First-principles data

amorphous Si₂N₂O (1.7 NH₂/nm², 3.4 OH/nm², 3.4 NH/nm²), reaction Ru(tmm)(CO)3 → Ru(tmm)(CO)2* + CO (Ru(tmm)(CO)3 = tricarbonyl(trimethylenemethane)ruthenium) at a full inhibitor layer of (dimethylamino)trimethylsilane (bound by SiMe3(NMe2) + H* → SiC3H9* + C2H7N; 2.5 per nm²), less one molecule per cell,, 1.18 nm² slab cell, gas phase at 10 Pa; transition-state theory on ωB97M-V//r²SCAN+rVV10 (remark: not checked against measurements; its edge-sharing tetrahedra may be unusually reactive; one patch of a glass that a learned potential made; the slab has a lower form; with estimated vibrations); log10 of the net rate per site in s⁻¹, ignoring competing reactions (150 °C): -12.4; log10 of the net rate per site in s⁻¹, ignoring competing reactions (250 °C): -10.1; log10 of the net rate per site in s⁻¹, ignoring competing reactions (350 °C): -8.4
amorphous Al₂O₃ surface with an OH density of 7.2 nm⁻², reaction MoCl5 → MoCl5* (between the inhibitors) at a full inhibitor layer of bis(dimethylamino)dimethylsilane (bound by SiMe2(NMe2)2 + H* → SiC4H12N* + C2H7N; 1.8 per nm²), 1.11 nm² slab cell, gas phase at 10 Pa; transition-state theory on rev-vdW-DF2//r²SCAN+rVV10 (remark: not checked against measurements; from a constrained structure, not a true saddle; one patch of a glass that a learned potential made; the product can fall back, so it assumes a further step that takes 1 s; the slab has a lower form; the top may be a constrained point on the way into the layer; with estimated vibrations); log10 of the net rate per site in s⁻¹, ignoring competing reactions (250 °C): -2.5; log10 of the net rate per site in s⁻¹, ignoring competing reactions (400 °C): -5.4; log10 of the net rate per site in s⁻¹, ignoring competing reactions (550 °C): -7.2
TiN(100) (clean surface), reaction [C5H7O2]* + Zr(NMe2)4 → NMe2* + [C5H7O2]Zr(NMe2)3* (Zr(NMe2)4 = tetrakis(dimethylamido)zirconium) at a full inhibitor layer of acetylacetone (enol) (bound by Hacac → C5H7O2* + ½ H2; 3.4 per nm²), 1.78 nm² slab cell, gas phase at 10 Pa; transition-state theory on r²SCAN+rVV10 (remark: not checked against measurements; from a constrained structure, not a true saddle; its electronic state is in doubt; the final products' energy is unknown; with estimated vibrations); log10 of the net rate per site in s⁻¹, ignoring competing reactions (150 °C): -45.2; log10 of the net rate per site in s⁻¹, ignoring competing reactions (250 °C): -38.1; log10 of the net rate per site in s⁻¹, ignoring competing reactions (350 °C): -33.2
amorphous Si3N4 with 4.3 NH2 and 4.3 NH per nm², reaction N-H* + Mo(cht)(CO)3 → N-Mo(CO)3(cht·H)* (Mo(cht)(CO)3 = tricarbonyl(cycloheptatriene)molybdenum), 1.16 nm² cell, gas at 10 Pa; transition-state theory on HSE06-D3(BJ)//r²SCAN+rVV10 (remark: r2SCAN+rVV10 missed its lab check on sticking probabilities; a higher saddle may lie on the way; a lower path may exist; its edge-sharing tetrahedra may be unusually reactive; one patch of a glass that a learned potential made; the product can fall back, so it assumes a further step that takes 1 s; the slab has a lower form; with estimated vibrations); log10 of the net rate per site in s⁻¹, ignoring competing reactions (150 °C): -17.3; log10 of the net rate per site in s⁻¹, ignoring competing reactions (250 °C): -16.8; log10 of the net rate per site in s⁻¹, ignoring competing reactions (350 °C): -16.5; log10 of the net rate per site in s⁻¹, ignoring competing reactions (450 °C): -16.2
bare C54-phase TiSi₂(001), reaction Hf(NMe2)4 → C8H23HfN4* + H* (by C-H scission; Hf(NMe2)4 = tetrakis(dimethylamido)hafnium) at a full inhibitor layer of butanal (bound by butanal → C4H7O* + H*; 3.8 per nm²), less one molecule per cell,, 1.57 nm² slab cell, gas phase at 10 Pa; transition-state theory on rev-vdW-DF2//r²SCAN+rVV10 (remark: not checked against measurements; a product has no bond to the surface, and might desorb; assumes that the H is carried off; the inhibitors move aside, over an unknown barrier; the slab has a lower form; with estimated vibrations); log10 of the net rate per site in s⁻¹, ignoring competing reactions (150 °C): -11.4; log10 of the net rate per site in s⁻¹, ignoring competing reactions (250 °C): -10.6; log10 of the net rate per site in s⁻¹, ignoring competing reactions (350 °C): -10.1
clean ruthenium (0001) surface, reaction [C4H9S]* + Ru(PhEt)(Et-chd) → [C4H9S]Ru(PhEt)* + Et-chd (Ru(PhEt)(Et-chd) = (1-ethyl-1,4-cyclohexadiene)(ethylbenzene)ruthenium) at a full inhibitor layer of butanethiol (bound by BuSH → C4H9S* + ½ H2; 5.7 per nm²), 1.57 nm² slab cell, gas phase at 10 Pa; transition-state theory on rev-vdW-DF2//r²SCAN+rVV10 (remark: not checked against measurements; from a constrained structure, not a true saddle; its electronic state is in doubt; the final products' energy is unknown; with estimated vibrations); log10 of the net rate per site in s⁻¹, ignoring competing reactions (150 °C): -83.7; log10 of the net rate per site in s⁻¹, ignoring competing reactions (250 °C): -67.8; log10 of the net rate per site in s⁻¹, ignoring competing reactions (350 °C): -56.9
clean tungsten (110) surface, reaction Mo(PhEt)2 → C16H19Mo* + H* (by C-H scission; Mo(PhEt)2 = bis(ethylbenzene)molybdenum) at a full inhibitor layer of acetic acid (bound by AcOH → C2H3O2* + ½ H2; 7.4 per nm²), less one molecule per cell,, 1.48 nm² slab cell, gas phase at 10 Pa; transition-state theory on rev-vdW-DF2//r²SCAN+rVV10 (remark: not checked against measurements; an unconfirmed saddle; assumes that the H is carried off; with estimated vibrations); log10 of the net rate per site in s⁻¹, ignoring competing reactions (150 °C): -19.6; log10 of the net rate per site in s⁻¹, ignoring competing reactions (250 °C): -16.4; log10 of the net rate per site in s⁻¹, ignoring competing reactions (350 °C): -14.2
amorphous HfO2 with 6.7 OH per nm², reaction O-H* + Hf(MeCp)2Me(OMe) → O-Hf(MeCp)2Me* + MeOH (Hf(MeCp)2Me(OMe) = methoxo(methyl)bis(methylcyclopentadienyl)hafnium) at a full inhibitor layer of (dimethylamino)trimethylsilane (bound by SiMe3(NMe2) + H* → SiC3H9* + C2H7N; 2.5 per nm²), 1.19 nm² cell, gas at 10 Pa; transition-state theory on HSE06-D3(BJ)//r²SCAN+rVV10 (remark: not checked against measurements; a surface atom is drawn up, over an unknown barrier; an unconfirmed saddle; one patch of a glass that a learned potential made; with estimated vibrations); log10 of the net rate per site in s⁻¹, ignoring competing reactions (150 °C): -22.2; log10 of the net rate per site in s⁻¹, ignoring competing reactions (250 °C): -18.7; log10 of the net rate per site in s⁻¹, ignoring competing reactions (350 °C): -16.4
Cu₂O(100) with bridging OH at an areal density of 5.6/nm², standing in for copper's native oxide, reaction O-H* + Hf(MeCp)2Me(OMe) → O-Hf(MeCp)2(OMe)* + CH4 (Hf(MeCp)2Me(OMe) = methoxo(methyl)bis(methylcyclopentadienyl)hafnium), 1.43 nm² slab cell, gas phase at 10 Pa; transition-state theory on HSE06-D3(BJ)//r²SCAN+rVV10 (remark: r2SCAN+rVV10 missed its lab check on sticking probabilities; with estimated vibrations); log10 of the net rate per site in s⁻¹, ignoring competing reactions (150 °C): 1.0; log10 of the net rate per site in s⁻¹, ignoring competing reactions (250 °C): 0.2; log10 of the net rate per site in s⁻¹, ignoring competing reactions (350 °C): -0.4; log10 of the net rate per site in s⁻¹, ignoring competing reactions (450 °C): -0.9
disordered RuO2 layer on Ru(0001), with 3.8 OH per nm² (a model of ruthenium's native oxide), reaction O-H* + Ru(tmm)(CO)3 → O-Ru(CO)3(tmm·H)* (Ru(tmm)(CO)3 = tricarbonyl(trimethylenemethane)ruthenium) at a full inhibitor layer of bis(dimethylamino)dimethylsilane (bound by SiMe2(NMe2)2 + H* → SiC4H12N* + C2H7N; 1.9 per nm²), less one molecule per cell,, 1.57 nm² cell, gas at 10 Pa; transition-state theory on r²SCAN+rVV10 (remark: not checked against measurements; from a constrained structure, not a true saddle; one patch of a glass that a learned potential made; other bonds change too; the product can fall back, so it assumes a further step that takes 1 s; the true top may be higher; with estimated vibrations); log10 of the net rate per site in s⁻¹, ignoring competing reactions (150 °C): -2.1; log10 of the net rate per site in s⁻¹, ignoring competing reactions (250 °C): -4.0; log10 of the net rate per site in s⁻¹, ignoring competing reactions (350 °C): -5.6
(0001)-oriented hexagonal La₂O₃ with a hydroxyl-terminated surface carrying 10.0 OH sites per nm², reaction SiMe3(NMe2) → SiMe3* + NMe2* (with further changes of bonds; SiMe3(NMe2) = (dimethylamino)trimethylsilane), 1.20 nm² slab cell, gas phase at 10 Pa; transition-state theory on optB88-vdW//r²SCAN+rVV10 (remark: r2SCAN+rVV10 missed its lab check on sticking probabilities; other bonds change too; the slab has a lower form; the surface has many forms, and lower ones may exist; with estimated vibrations); log10 of the net rate per site in s⁻¹, ignoring competing reactions (150 °C): -7.2; log10 of the net rate per site in s⁻¹, ignoring competing reactions (250 °C): -6.5; log10 of the net rate per site in s⁻¹, ignoring competing reactions (350 °C): -6.0; log10 of the net rate per site in s⁻¹, ignoring competing reactions (450 °C): -5.6
amorphous SiO2 with 4.1 OH per nm², reaction O-H* + SiPh(OMe)3 → O-SiPh(OMe)2* + MeOH (SiPh(OMe)3 = trimethoxy(phenyl)silane), 1.45 nm² cell, gas at 10 Pa; transition-state theory on r²SCAN+rVV10 (remark: this method missed its lab check on sticking probabilities; one patch of a glass that a learned potential made; the slab has a lower form); log10 of the net rate per site in s⁻¹, ignoring competing reactions (150 °C): -4.6; log10 of the net rate per site in s⁻¹, ignoring competing reactions (250 °C): -4.3; log10 of the net rate per site in s⁻¹, ignoring competing reactions (350 °C): -4.5; log10 of the net rate per site in s⁻¹, ignoring competing reactions (450 °C): -4.6
amorphous Ta₂O₅ surface with an OH density of 4.7 nm⁻², reaction O-H* + Hf(NMe2)4 → O-Hf(NMe2)3* + HNMe2 (Hf(NMe2)4 = tetrakis(dimethylamido)hafnium) at a full inhibitor layer of ethanol (bound by EtOH + OH* → C2H5O* + H2O; 4.7 per nm²), less one molecule per cell,, 1.27 nm² slab cell, gas phase at 10 Pa; transition-state theory on HSE06-D3(BJ)//r²SCAN+rVV10 (remark: not checked against measurements; an upper limit; one patch of a glass that a learned potential made; the slab has a lower form; with estimated vibrations); log10 of the net rate per site in s⁻¹, ignoring competing reactions (150 °C): 4.1; log10 of the net rate per site in s⁻¹, ignoring competing reactions (250 °C): 4.1; log10 of the net rate per site in s⁻¹, ignoring competing reactions (350 °C): 4.0
amorphous WO3 with 4.1 OH per nm² (a model of tungsten's native oxide), reaction O-H* + RuCp2 → O-Ru(C5H5)* + CpH (RuCp2 = bis(cyclopentadienyl)ruthenium), 1.46 nm² cell, gas at 10 Pa; transition-state theory on r²SCAN+rVV10 (remark: this method missed its lab check on sticking probabilities; an approximate top, which may be no true saddle; one patch of a glass that a learned potential made; other bonds change too; with estimated vibrations); log10 of the net rate per site in s⁻¹, ignoring competing reactions (150 °C): -1.9; log10 of the net rate per site in s⁻¹, ignoring competing reactions (250 °C): -1.5; log10 of the net rate per site in s⁻¹, ignoring competing reactions (350 °C): -1.2; log10 of the net rate per site in s⁻¹, ignoring competing reactions (450 °C): -1.0
model native oxide of Mo: a-MoO₃, 4.1 OH nm⁻², reaction MoCl5 → MoCl4* + Cl* at a full inhibitor layer of 3-hexyne (bound by hexyne + H* → C6H11*; 2.7 per nm²), 1.46 nm² slab cell, gas phase at 10 Pa; transition-state theory on rev-vdW-DF2//r²SCAN+rVV10 (remark: not checked against measurements; a product has no bond to the surface, and might desorb; a surface atom is drawn up, over an unknown barrier; an unconfirmed saddle; may be too low, as electrons probably enter the slab's coarsely sampled conduction band; one patch of a glass that a learned potential made; the product can fall back, so it assumes a further step that takes 1 s; with estimated vibrations); log10 of the net rate per site in s⁻¹, ignoring competing reactions (250 °C): 0.9; log10 of the net rate per site in s⁻¹, ignoring competing reactions (400 °C): -2.5; log10 of the net rate per site in s⁻¹, ignoring competing reactions (550 °C): -4.7
(2×1)-reconstructed Si₀.₅Ge₀.₅(100) with each dimer atom capped by one H, reaction Ge-H* + SiH2Cl2 → Ge-Cl* + SiH3Cl, 1.22 nm² slab cell, gas phase at 10 Pa; transition-state theory on HSE06-D3(BJ)//r²SCAN+rVV10 (remark: r2SCAN+rVV10 missed its lab check on sticking probabilities; one random arrangement of the alloy); log10 of the net rate per site in s⁻¹, ignoring competing reactions (150 °C): -11.0; log10 of the net rate per site in s⁻¹, ignoring competing reactions (250 °C): -8.8; log10 of the net rate per site in s⁻¹, ignoring competing reactions (350 °C): -7.2; log10 of the net rate per site in s⁻¹, ignoring competing reactions (450 °C): -6.1
clean molybdenum (110) surface, reaction phenol → OPh* + H* (by O-H scission), 1.12 nm² slab cell, gas phase at 10 Pa; transition-state theory on rev-vdW-DF2//r²SCAN+rVV10 (remark: this method missed its lab check on sticking probabilities); log10 of the net rate per site in s⁻¹, ignoring competing reactions (150 °C): 4.4; log10 of the net rate per site in s⁻¹, ignoring competing reactions (250 °C): 4.4; log10 of the net rate per site in s⁻¹, ignoring competing reactions (350 °C): 4.3; log10 of the net rate per site in s⁻¹, ignoring competing reactions (450 °C): 4.3
wurtzite-type CoO(0001) surface with a bridging OH coverage of 5.7 nm⁻² (model of the native oxide of Co), reaction Ru(EtCp)2 → C14H17Ru* + H* (by C-H scission; Ru(EtCp)2 = bis(ethylcyclopentadienyl)ruthenium) at a full inhibitor layer of aniline (bound by aniline + OH* → C6H6N* + H2O; 3.6 per nm²), 1.40 nm² slab cell, gas phase at 10 Pa; transition-state theory on optB88-vdW//r²SCAN+rVV10 (remark: not checked against measurements; an unconfirmed saddle; other bonds change too; the product can fall back, so it assumes a further step that takes 1 s; this method nearly closes the oxide's gap; with estimated vibrations); log10 of the net rate per site in s⁻¹, ignoring competing reactions (150 °C): -15.9; log10 of the net rate per site in s⁻¹, ignoring competing reactions (250 °C): -15.6; log10 of the net rate per site in s⁻¹, ignoring competing reactions (350 °C): -15.4
clean copper (111) surface, reaction [C4H9S]* + HfCl4 → Cl* + [C4H9S]HfCl3 at a full inhibitor layer of butanethiol (bound by BuSH → C4H9S* + ½ H2; 6.1 per nm²), 1.48 nm² slab cell, gas phase at 10 Pa; transition-state theory on optB88-vdW//r²SCAN+rVV10 (remark: not checked against measurements; from a constrained structure, not a true saddle; the final products' energy is unknown; with estimated vibrations); log10 of the net rate per site in s⁻¹, ignoring competing reactions (150 °C): -42.2; log10 of the net rate per site in s⁻¹, ignoring competing reactions (250 °C): -34.1; log10 of the net rate per site in s⁻¹, ignoring competing reactions (350 °C): -28.6